## Al8 Rh1 [No. 139]
PBEsol+DMFT results
max. long-lived d moment (PM state): 0.050 Bohr magnetons
largest instantaneous d-shell moment m_inst: 1.141 Bohr magnetons
QP mass enhancement: 1.015

## Ag2 Ba4 Pt1 [No. 2]
hybrid DFT (HSE06) results
near-Fermi-level density of states (DOS, window half-width ≈ 0.4 eV): 0.515 states/eV per atom

## Al1 In1 Zr2 [No. 119]
PET-OMat-S (machine-learned potential) results
C44: 36.17 GPa
ν_VRH: 0.293

## Pt1 S1 Te3 Ti1 [No. 156], neutral point defect V_S, 24 atoms/cell
r2SCAN+rVV10 results
near-Fermi-level density of states (DOS, window half-width ≈ 0.4 eV): 0.330 states/eV per atom
DOS spin polarization near EF: 35.01 %
net μ_spin per cell: 2.355 Bohr magnetons
max. atomic spin moment ms: 0.717 Bohr magnetons

## Rh4 Sc4 Y5 [No. 87]
PET-MAD-S 1.6 (machine-learned potential) results
ΔHf: -0.65 eV atom⁻¹

## As1 Te3 Y4(100) surface [No. 139], t_film = 6.0 Å
DFT (r2SCAN) results
remark: doubtful
near-Fermi-level density of states (DOS, window half-width ≈ 0.2 eV): 0.469 states/eV per atom

## Ga3 In1 La2 Ni4 [No. 115]
r2SCAN+rVV10+SOC results
near-Fermi-level density of states (DOS, window half-width ≈ 0.4 eV): 0.728 states/eV per atom

## IrCoCuAl [F-43m]
DFT (r2SCAN) results
a-axis length: 5.864 angstrom
calculated density: 11.25 g cm⁻³
average nearest-neighbor distance: 2.539 angstrom
minimum interatomic distance: 2.539 angstrom

## Al2 Cu1 Mo1 [No. 65], neutral point defect N_i, 32-site supercell, all Δμ = 0 relative to the elemental phases
hybrid DFT (HSE06) results
remark: doubtful: it includes the strain energy of another functional's geometry
E_form: 0.24 eV

## wolframite-type MgWO4, point defect Cd_W, 1-in-4 replacement
DFT (r2SCAN) results
net μ_spin per cell: 4 Bohr magnetons
max. atomic spin moment ms: 0.935 Bohr magnetons

## Ag1 Bi1 F4(100) surface [No. 109], t_film = 11.5 Å
HISS+SOC results
remark: doubtful: it includes the strain energy of another functional's geometry
surface energy γ: 0.18 J/m²

## Co1 Pd1 Ti4 [No. 123]
MACE-MPA-0 (machine-learned potential) results
remark: doubtful: it relaxed to a cell whose proportions differ from the given one's by over 8%
B0: 158 GPa

## AlB2-type TaB2, point defect Y_Ta, with 6.25% yttrium
DFT (r2SCAN) results
near-Fermi-level density of states (DOS, window half-width ≈ 0.4 eV): 0.298 states/eV per atom

## Au1 Cs2 Sb1 [No. 63], point defect As_Sb, 1-in-8 replacement
hybrid DFT (HSE06) results
remark: doubtful: it includes the strain energy of another functional's geometry
energy of substitution: 0.13 eV

## Br4 I2 Rb2 Ti1(010) surface [No. 12], t_film = 15.0 Å
PET-OMAD-S (machine-learned potential) results
surface energy γ: 0.06 J/m²

## L12 Ni3Al, point defect Zn_Ni, 1-in-24 replacement
r2SCAN+rVV10 results
near-Fermi-level density of states (DOS, window half-width ≈ 0.4 eV): 0.605 states/eV per atom
DOS spin polarization near EF: -45.35 %
net μ_spin per cell: 5.551 Bohr magnetons
max. atomic spin moment ms: 0.388 Bohr magnetons

## Hg1 In1 Pd10 Se2 [No. 139]
vdW-DF results
near-Fermi-level density of states (DOS, window half-width ≈ 0.4 eV): 0.360 states/eV per atom

## La1 Po1 [No. 225]
hybrid DFT (HSE06) results
B0: 53 GPa

## Y4SiPTeSe [P2/m]
DFT (LDA) results
remark: doubtful: it includes the strain energy of another functional's geometry
ΔE_mix vs. P2/m Y4SiPSe2 and P2/m Y4SiPTe2: 14.43 meV atom⁻¹

## Al2 Co3 Mo3(10-10) surface [No. 155], t_film = 8.0 Å
DFT (r2SCAN) results
average nearest-neighbor distance: 2.398 angstrom
slab thickness d between the centres of the outermost atoms: 6.505 angstrom
minimum interatomic distance: 2.297 angstrom

## Ge1 Ti1(001) surface [No. 63], t_film = 9.2 Å
hybrid DFT (HSE06) results
E_vac − EF: 3.90 eV

## Ba1 Br1 H1 O1(010) surface [No. 62], t_film = 8.6 Å
SevenNet-l3i5 (machine-learned potential) results
surface energy γ: 0.22 J/m²

## C1 N5 Ta5 W1 [No. 6], neutral point defect V_Ta (site 5 of 5), 24 atoms/cell
hybrid DFT (HSE06) results
near-Fermi-level density of states (DOS, window half-width ≈ 0.4 eV): 0.197 states/eV per atom

## Ti5MoBi2 [I4/mmm], Ta substituting for Ti (14-fold site), 1 in 20
hybrid DFT (HSE06) results
near-Fermi-level density of states (DOS, window half-width ≈ 0.4 eV): 0.663 states/eV per atom

## C1 N4 Nb3 V2 [No. 156]
r2SCAN+SOC results
near-Fermi-level density of states (DOS, window half-width ≈ 0.4 eV): 0.380 states/eV per atom

## Bi3 S4 [No. 166], point defect P_S (3-fold site), 1-in-16 replacement
r2SCAN+D3(BJ) results
near-Fermi-level density of states (DOS, window half-width ≈ 0.4 eV): 0.300 states/eV per atom

## MgPtPdAg [Pmmm], neutral Pt vacancy, 32-atom cell, from the pure elements
DFT-PBEsol results
E_form: 1.48 eV

## Ba2 H2 Se3 Te1 Y2 [No. 69]
DFT (r2SCAN) results
ΔHf: -1.74 eV atom⁻¹

## Pt3 S2 Se3 Te1, point defect P_Se (site 3 of 3) in a sheet, 1-in-9 replacement
DFT (r2SCAN) results
remark: doubtful
E_vac − EF: 5.14 eV

## Au1 Cs2 Cu1 S1 Se1 [No. 1]
PET-OMAD-S (machine-learned potential) results
VRH shear modulus G: 6.13 GPa
VRH-averaged elastic modulus E: 16.25 GPa
ν_VRH: 0.325
aggregate compressional wave velocity VP: 2.178 km/s
speed of sound (shear waves, polycrystal): 1.108 km/s
Debye temperature ΘD from the average sound velocity: 112.7 K

## Bi1 La1 Li2 Se4 [No. 10], point defect Sb_Se (next to 2 Bi, 1 La and 3 Li), 1-in-16 replacement
hybrid DFT (HSE06) results
remark: doubtful
net μ_spin per cell: 0.500 Bohr magnetons
max. atomic spin moment ms: 0.135 Bohr magnetons

## Cs2 Li1 Na1 Te2 [No. 115], point defect I_Te, 1-in-8 replacement
DFT (r2SCAN) results
a-axis length: 5.255 angstrom
length of lattice vector c: 8.466 angstrom
average distance from the dopant site to its 4 nearest neighbors: 3.393 angstrom
relative variation of the volume per atom: 1.541 %